RbSc4Zr2B10O2 [P-6m2] / DFT (r2SCAN) / bulk modulus B_0 179 GPa
BiPb2KSe4 [#166] / DFT (r2SCAN) / bulk modulus B_0 38 GPa
V4CoNi3Cu4 [P2/m] / DFT (r2SCAN) / volume per atom 11.6 A^3/atom
HfZnN2 [#156], (11-20)-oriented surface, against: water / r²SCAN+rVV10 (remark: a learned potential puts a cut that couldn't be used 0.16 J/m² lower) / ionization energy (IE) calculated with a semilocal XC functional 4.38 eV / E_vac − E_CBM (semilocal DFT) 1.75 eV
Be3ZnMgSe3S2 [#36] / r²SCAN+rVV10 / calculated VBM–CBM gap 3.31 eV
RhY3Sb3 [#156] / DFT (r2SCAN) / volume per atom 27.3 A^3/atom
NdCsSe2 [#194], (10-12)-oriented surface / r²SCAN+rVV10 / surface energy per unit area 0.56 J/m²
GaZn2O3F [#76] / evGW0 from r²SCAN / minimum vertical QP gap in eigenvalue-only self-consistent GW with fixed W (evGW0) 4.68 eV
Ti2TaO2N [P3121], (11-23) surface / DFT (r2SCAN) / surface energy per unit area 2.29 J/m²
ThAl2CaO6 [#155] / DFT (r2SCAN) / density ρ 6.72 g cm⁻³ / decomposition energy ΔE_d (compound minus competing phases) 33 meV per atom / atomisation energy per atom 6.77 eV/atom
V2O5 [#85] / DFT (r2SCAN) / shear modulus G 30 GPa / Young's modulus 69 GPa
ordered In1.5Al0.5O3 [#206], (111)-oriented surface / DFT (r2SCAN) / E_vac − E_VBM 6.21 eV